Task: estimate the HSE06 on r2SCAN geometries result for an O atom (bonded to 3 In and 1 Ga at 1.87 to 2.60 Å) in a-InGaO (In:Ga = 1:1) (pristine, quenched model 8) (remark: such values missed their lab check; a learned potential made the glass).
Answer: ¹⁷O QCC (C_Q) 3.71 MHz

Q: What does PBE0-D3(BJ)//ωB97X-D3(BJ) give for the gas-phase dissociative ionization e⁻ + BMe2(dmae) → BMe(dmae) + CH3⁺ + 2 e⁻ (dmae: 2-dimethylaminoethoxo) (remark: not checked against measurements)?
A: The 0 K thermochemical threshold energy is 13.93 eV.

Q: What does RPBE//rev-vdW-DF2 give for the reaction Co(acac)2(g) + 16/3 O3(g) → Co(s) + 10 CO2(g) + 7 H2(g) (acac: acetylacetonate) (remark: this method missed its lab check, putting depositions too far uphill)?
A: The ΔE_elec of reaction is -38.53 eV, the Δ_rG at 200 °C, p_i = 1 bar for every gas is -46.10 eV, the Δ_rG at 300 °C, p_i = 1 bar for every gas is -47.44 eV and the Δ_rG at 400 °C, p_i = 1 bar for every gas is -48.79 eV.

Q: What does RPBE//r2SCAN+rVV10 give for the etch step (*O)2SiF2 + HF(g) → (*O)SiF3 + *OH (HF breaking the Si-O back bond, with a neighbouring group of the surface as the proton's relay; once the site has reacted with 1 HF) on α-cristobalite SiO2(101) with a surface NH2 density of 4.9 nm⁻² (1.63 nm² surface cell) (remark: r2SCAN+rVV10 missed its lab check on barriers; the surface is metastable, as it has a lower form)?
A: The barrier height ΔE‡ above the adsorbed pre-reaction complex is 0.93 eV, the relative TS energy (separated reactants = 0) is 0.54 eV and the E_a (reverse) is 0.81 eV.

Q: What does RPBE//r2SCAN+rVV10 give for the etch step (*N)2(*NH)SiF + HCl(g) → (*N)(*NH)SiClF + *NH (HCl breaking the Si-N back bond (to *N)) on (0001) surface of β-Si3N4 terminated by OH (6.0 nm⁻²) and NH (6.0 nm⁻²) (1.50 nm² surface cell) (remark: r2SCAN+rVV10 missed its lab check on barriers; the surface is metastable, as it has a lower form)?
A: The barrier height ΔE‡ above the adsorbed pre-reaction complex is 2.00 eV and the E_a (reverse) is 0.25 eV.

Q: What does r2SCAN-D4/SMD//B3LYP-D4 give for Si–N bond cleavage in SiF3-N(CH3)SiH3 (a cluster model of SiCN) by H3PO4 in aqueous solution (3 additional explicit water molecules, 1 M etchant, associative mechanism) (remark: this method missed its lab check)?
A: The ΔG(separated reactants → adduct IM3) at 25 °C is -38.6 kJ mol⁻¹ and the free energy of the product complex with respect to the isolated reactants at 25 °C is -64.8 kJ mol⁻¹.

Task: estimate the r2SCAN+rVV10 result for a shorted capacitor of wurtzite Zn0.67Mg0.33O (0001) between B-ended TiB2(0001) electrodes (8 cation planes thick, ordered alloy with zigzag chains of the rarer cation, AlB2-type TiB2 strained to fit the film, abrupt single-domain model) (remark: not checked against measurements).
Answer: lowest eigenvalue of the in-plane strain tensor of the electrode matched to the film (tension positive) -7.3 % and major principal strain imposed on the electrode to fit the film (positive in tension) -7.2 %

Q: What does transition-state theory on PBEsol give for a single Cr adatom at a square-microfacet (A-type) step on the Pt(111) surface (remark: the same calculation in r2SCAN+rVV10 missed its lab check on barriers; only a scale, as the barrier is under 3 kT)?
A: The per-path rate constant for adatom hopping on the terrace at 400 °C is 1.8e+11 s⁻¹.

Q: What does r2SCAN+rVV10 give for an unsupported 8-cation-layer (101) slab cleaved from ferroelectric o-HfO2 (Pca21) (c as the polar axis, biaxial strain of +1.5%, no adsorbates) (remark: not checked against measurements; includes the effect of the field from its faces' net charge; it may have no barrier to the lower form; only metastable)?
A: The excess stress per surface in the direction of the 5.09 Å cell edge (positive values tensile) is -4.61 N/m, the excess in-plane normal force per unit width per face perpendicular to the 5.09 Å cell edge (positive in tension) is 0.07 N/m and the excess shear stress per face along the 5.09 Å cell edge (absolute value) is 0.65 N/m.

Task: estimate the PBE0-D3(BJ)/SMD//B3LYP-D4 result for aqueous oxidation of an edge SiHF-Si linkage in an H-terminated 10-atom Si cluster that represents the (100) surface, by H2O2 in the presence of HCl (1 mol dm⁻³ preassociated etchant, 3 further water molecules treated explicitly, oxidation in one elementary step) (remark: this method missed its lab check).
Answer: G(reactant complex) − G(separated reactants) at 25 °C 28.2 kJ mol⁻¹, TS free energy vs. isolated reactants (3 new Si-O bonds, Si-Si and O-O cleaved, 2 H transfers) at 25 °C 83.5 kJ mol⁻¹ and free energy of the product complex with respect to the isolated reactants at 25 °C -457.1 kJ mol⁻¹

Task: estimate the PBEsol on r2SCAN geometries result for Cd_Mo in cubic Mo3Al [Pm-3n] (remark: not checked against measurements).
Answer: solution energy of Cd relative to bulk Cd and bulk Mo 2.58 eV

Task: estimate the r2SCAN meta-GGA result for a Zn atom (neighbours O at 1.88, 1.89 and 2.02 Å; nearest metal Zn at 2.97 Å; 2.39 Å from the defect) at an O vacancy (charge +2; the missing O was bonded to 2 In and 2 Zn; nearest metals Zn at 2.4 Å, In at 2.6 Å, Zn at 2.6 Å, In at 2.7 Å and In at 3.3 Å) in In-Ga-Zn oxide (amorphous, 5:1:3 metal atomic ratio) (remark: not checked against measurements; a learned potential made the glass; includes a lasting rearrangement of the glass; without the cell's charged background, about 0.2 eV higher per unit of positive charge; with the core hole its sign may differ).
Answer: Zn 1s binding energy shift without final-state effects, relative to the Zn average in the defect-free film 1.08 eV and defect-induced initial-state shift in the Zn 1s binding energy of the same atom 0.93 eV